a rearranged form of amorphous Al2O3 with F, after replacing 5.4 O per nm² by 2 F each, 1.11 nm² cell by r2SCAN+rVV10 (remark: a rebuilt layer, which a real surface needn't reach; one patch of a glass that a learned potential made) -> lowest unoccupied level of the slab's upper half (relative to vacuum) -3.43 eV